Simulation summary

formula; space group; method; result; observed
hexagonal CsLuS2 (cesium lutetium sulfide); P6_3/mmc, No. 194; r²SCAN+rVV10; "m_e* (DOS) 1.1 m0; conduction band effective density of states N_c at 300 K 2.8e+19 cm^-3; energy offset of the second conduction band from the first 0.43 eV; effective hole mass 1.1 m0; density of states effective mass of holes 3.5 m0; effective DOS N_v (T = 300 K) 1.6e+20 cm^-3"; -
monoclinic Li4AlNbO6 (lithium aluminum niobium oxide); C2, No. 5; DFT (r2SCAN); "m_e* (DOS) 4.8 m0; conduction band effective density of states N_c at 300 K 2.6e+20 cm^-3; energy offset of the second conduction band from the first 0.28 eV; effective hole mass 2.3 m0; density of states effective mass of holes 6.9 m0; effective DOS N_v (T = 300 K) 4.5e+20 cm^-3"; -
tetragonal zinc monoxide (ZnO); I4/m, No. 87; DFT (r2SCAN); "m_e* (DOS) 0.27 m0; conduction band effective density of states N_c at 300 K 3.5e+18 cm^-3; energy offset of the second conduction band from the first 4.63 eV; effective hole mass 1.7 m0; density of states effective mass of holes 2.7 m0; effective DOS N_v (T = 300 K) 1.1e+20 cm^-3"; ZnO (wurtzite, P63mc): hole mass 0.59 m_e
monoclinic Zr3Sn2Se8 (zirconium tin selenide); C2/m, No. 12; r²SCAN+rVV10; "m_e* (DOS) 0.69 m0; conduction band effective density of states N_c at 300 K 1.4e+19 cm^-3; energy offset of the second conduction band from the first 0.33 eV; effective hole mass 0.46 m0; density of states effective mass of holes 0.74 m0; effective DOS N_v (T = 300 K) 1.6e+19 cm^-3"; -
monoclinic FeNa2AtO6; P2_1/c, No. 14; r²SCAN+U; "m_e* (DOS) 0.71 m0; conduction band effective density of states N_c at 300 K 1.5e+19 cm^-3; ΔE to next CB (same spin) 0.24 eV; effective hole mass 1.2 m0; density of states effective mass of holes 2.6 m0; effective DOS N_v (T = 300 K) 1e+20 cm^-3"; -
orthorhombic Ca5Sn2Te2 (calcium tin telluride); Cmce, No. 64; r²SCAN+rVV10; "m_e* (DOS) 7.0 m0; conduction band effective density of states N_c at 300 K 4.6e+20 cm^-3; energy offset of the second conduction band from the first 0.00 eV; effective hole mass 2.5 m0; density of states effective mass of holes 4.5 m0; effective DOS N_v (T = 300 K) 2.4e+20 cm^-3"; -
cubic Fr2TaBr6 (francium tantalum bromide); Fm-3m, No. 225; r²SCAN+rVV10; "m_e* (DOS) 4.1 m0; conduction band effective density of states N_c at 300 K 2.1e+20 cm^-3; ΔE to next CB (same spin) 0.00 eV; E_CBM(opposite spin) − E_CBM 0.41 eV; effective hole mass 6.4 m0; density of states effective mass of holes 8.8 m0"; -
orthorhombic Ca2PbSe3 (calcium lead selenide); Immm, No. 71; r²SCAN+rVV10; "m_e* (DOS) 0.80 m0; conduction band effective density of states N_c at 300 K 1.8e+19 cm^-3; energy offset of the second conduction band from the first 0.47 eV; effective hole mass 0.40 m0; density of states effective mass of holes 1.6 m0; effective DOS N_v (T = 300 K) 5.1e+19 cm^-3"; -
orthorhombic lithium metaniobate (LiNbO3); Pbcm, No. 57; DFT (r2SCAN); "m_e* (DOS) 3.5 m0; conduction band effective density of states N_c at 300 K 1.6e+20 cm^-3; energy offset of the second conduction band from the first 0.00 eV; effective hole mass 4.3 m0; density of states effective mass of holes 7.9 m0; effective DOS N_v (T = 300 K) 5.5e+20 cm^-3"; -
orthorhombic ZnEuLaRaO5; Fmmm, No. 69; DFT (r2SCAN); "m_e* (DOS) 7.4 m0; conduction band effective density of states N_c at 300 K 5e+20 cm^-3; ΔE to next CB (same spin) 0.01 eV; E_CBM(opposite spin) − E_CBM 3.58 eV; effective hole mass 1.4 m0; density of states effective mass of holes 1.0 m0"; -
triclinic BaPdF5 (barium palladium fluoride); P-1, No. 2; DFT (r2SCAN); "m_e* (DOS) 8.7 m0; conduction band effective density of states N_c at 300 K 6.4e+20 cm^-3; energy offset of the second conduction band from the first 0.02 eV; effective hole mass 3.6 m0; density of states effective mass of holes 7.8 m0; effective DOS N_v (T = 300 K) 5.4e+20 cm^-3"; -
KTlSiSeS2; C2/m; r²SCAN+rVV10; "m_e* (DOS) 1.8 m0; conduction band effective density of states N_c at 300 K 6.3e+19 cm^-3; energy offset of the second conduction band from the first 0.86 eV; effective hole mass 0.81 m0; density of states effective mass of holes 4.1 m0; effective DOS N_v (T = 300 K) 2.1e+20 cm^-3"; -
monoclinic ScOsO4 (scandium osmium oxide); P2_1/c, No. 14; DFT (r2SCAN); "m_e* (DOS) 7.9 m0; conduction band effective density of states N_c at 300 K 5.5e+20 cm^-3; ΔE to next CB (same spin) 0.00 eV; effective hole mass 1.9 m0; density of states effective mass of holes 2.0 m0; effective DOS N_v (T = 300 K) 7.2e+19 cm^-3"; -
trigonal TmMgInBr6 (thulium magnesium indium bromide); P-31c, No. 163; r²SCAN+rVV10; "m_e* (DOS) 1.2 m0; conduction band effective density of states N_c at 300 K 3.2e+19 cm^-3; energy offset of the second conduction band from the first 0.08 eV; effective hole mass 0.78 m0; density of states effective mass of holes 0.78 m0; effective DOS N_v (T = 300 K) 1.7e+19 cm^-3"; -
rhombohedral CuBa2O2F; R-3m, No. 166; DFT (r2SCAN); "m_e* (DOS) 3.5 m0; conduction band effective density of states N_c at 300 K 1.7e+20 cm^-3; energy offset of the second conduction band from the first 1.36 eV; effective hole mass 13 m0; density of states effective mass of holes 24 m0; effective DOS N_v (T = 300 K) 3e+21 cm^-3"; -
tetragonal Ca3AsBr2Cl; P4/mmm, No. 123; r²SCAN+rVV10; "m_e* (DOS) 0.94 m0; conduction band effective density of states N_c at 300 K 2.3e+19 cm^-3; energy offset of the second conduction band from the first 0.00 eV; effective hole mass 0.56 m0; density of states effective mass of holes 0.80 m0; effective DOS N_v (T = 300 K) 1.8e+19 cm^-3"; -
rhombohedral lead orthophosphate; -; r²SCAN+rVV10; "m_e* (DOS) 2.0 m0; conduction band effective density of states N_c at 300 K 7e+19 cm^-3; energy offset of the second conduction band from the first 0.90 eV; effective hole mass 1.8 m0; density of states effective mass of holes 7.4 m0; effective DOS N_v (T = 300 K) 5.1e+20 cm^-3"; -
monoclinic KCa2MnCl8 (potassium calcium manganese chloride); P2/m, No. 10; r²SCAN+U+rVV10; "m_e* (DOS) 9.5 m0; conduction band effective density of states N_c at 300 K 7.3e+20 cm^-3; ΔE to next CB (same spin) 2.54 eV; effective hole mass 11 m0; density of states effective mass of holes 10 m0; effective DOS N_v (T = 300 K) 7.9e+20 cm^-3"; -
triclinic Zr4O5N2; P1, No. 1; DFT (r2SCAN); "m_e* (DOS) 0.97 m0; conduction band effective density of states N_c at 300 K 2.4e+19 cm^-3; energy offset of the second conduction band from the first 0.16 eV; effective hole mass 1.2 m0; density of states effective mass of holes 1.4 m0; effective DOS N_v (T = 300 K) 4e+19 cm^-3"; -
monoclinic K3PaO4 (potassium protactinium oxide); P2/c, No. 13; DFT (r2SCAN); "m_e* (DOS) 8.8 m0; conduction band effective density of states N_c at 300 K 6.5e+20 cm^-3; energy offset of the second conduction band from the first 0.16 eV; effective hole mass 8.8 m0; density of states effective mass of holes 10 m0; effective DOS N_v (T = 300 K) 8.4e+20 cm^-3"; -
Ba2GaO3F; P4/nmm; DFT (r2SCAN); "m_e* (DOS) 0.60 m0; conduction band effective density of states N_c at 300 K 1.2e+19 cm^-3; energy offset of the second conduction band from the first 0.12 eV; effective hole mass 1.7 m0; density of states effective mass of holes 3.5 m0; effective DOS N_v (T = 300 K) 1.6e+20 cm^-3"; -
rhombohedral SrBiO3 (strontium bismuth oxide); R-3, No. 148; DFT (r2SCAN); "m_e* (DOS) 0.84 m0; conduction band effective density of states N_c at 300 K 1.9e+19 cm^-3; energy offset of the second conduction band from the first 3.41 eV; effective hole mass 0.97 m0; density of states effective mass of holes 6.5 m0; effective DOS N_v (T = 300 K) 4.2e+20 cm^-3"; -
triclinic C7H9NO6S; P-1, No. 2; r²SCAN+rVV10; "m_e* (DOS) 4.1 m0; conduction band effective density of states N_c at 300 K 2.1e+20 cm^-3; energy offset of the second conduction band from the first 0.43 eV; effective hole mass 2.2 m0; density of states effective mass of holes 3.4 m0; effective DOS N_v (T = 300 K) 1.6e+20 cm^-3"; -
trigonal beryllium monosulfide (BeS); P-3m1, No. 164; r²SCAN+rVV10; "m_e* (DOS) 2.6 m0; conduction band effective density of states N_c at 300 K 1e+20 cm^-3; energy offset of the second conduction band from the first 1.55 eV; effective hole mass 0.84 m0; density of states effective mass of holes 3.8 m0; effective DOS N_v (T = 300 K) 1.9e+20 cm^-3"; -
tetragonal CaPbSe2 (calcium lead selenide); P4/mmm, No. 123; r²SCAN+rVV10; "m_e* (DOS) 0.32 m0; conduction band effective density of states N_c at 300 K 4.5e+18 cm^-3; energy offset of the second conduction band from the first 0.31 eV; effective hole mass 0.15 m0; density of states effective mass of holes 0.22 m0; effective DOS N_v (T = 300 K) 2.6e+18 cm^-3"; -
Mg2WMoO6; P1; r²SCAN+U; "m_e* (DOS) 7.7 m0; conduction band effective density of states N_c at 300 K 5.3e+20 cm^-3; ΔE to next CB (same spin) 0.06 eV; effective hole mass 4.3 m0; density of states effective mass of holes 7.6 m0; effective DOS N_v (T = 300 K) 5.3e+20 cm^-3"; -
trigonal Tl3BiAs2O8; P-3m1, No. 164; DFT (r2SCAN); "m_e* (DOS) 0.61 m0; conduction band effective density of states N_c at 300 K 1.2e+19 cm^-3; energy offset of the second conduction band from the first 1.56 eV; effective hole mass 1.2 m0; density of states effective mass of holes 3.4 m0; effective DOS N_v (T = 300 K) 1.5e+20 cm^-3"; -
PuH2Cl6; C2/c; r²SCAN+rVV10; "m_e* (DOS) 9.9 m0; conduction band effective density of states N_c at 300 K 7.8e+20 cm^-3; ΔE to next CB (same spin) 0.00 eV; E_CBM(opposite spin) − E_CBM 1.13 eV; effective hole mass 14 m0; density of states effective mass of holes 8.0 m0"; -
Ni5SnO4(BO3)2; Pnma; r²SCAN+U; "m_e* (DOS) 0.48 m0; conduction band effective density of states N_c at 300 K 8.2e+18 cm^-3; ΔE to next CB (same spin) 0.21 eV; effective hole mass 3.9 m0; density of states effective mass of holes 3.9 m0; effective DOS N_v (T = 300 K) 2e+20 cm^-3"; -
orthorhombic BiSr4SbO; Cmcm, No. 63; r²SCAN+rVV10; "m_e* (DOS) 0.30 m0; conduction band effective density of states N_c at 300 K 4.2e+18 cm^-3; energy offset of the second conduction band from the first 0.36 eV; effective hole mass 0.46 m0; density of states effective mass of holes 0.70 m0; effective DOS N_v (T = 300 K) 1.5e+19 cm^-3"; -
rhombohedral RbAg2Zn2Br7 (rubidium silver zinc bromide); R32, No. 155; r²SCAN+rVV10; "m_e* (DOS) 0.39 m0; conduction band effective density of states N_c at 300 K 6.2e+18 cm^-3; energy offset of the second conduction band from the first 0.72 eV; effective hole mass 1.5 m0; density of states effective mass of holes 5.0 m0; effective DOS N_v (T = 300 K) 2.8e+20 cm^-3"; -
orthorhombic Cs2RbGaBr4 (cesium rubidium gallium bromide); Imma, No. 74; r²SCAN+rVV10; "m_e* (DOS) 1.7 m0; conduction band effective density of states N_c at 300 K 5.5e+19 cm^-3; energy offset of the second conduction band from the first 0.68 eV; effective hole mass 2.9 m0; density of states effective mass of holes 4.0 m0; effective DOS N_v (T = 300 K) 2e+20 cm^-3"; -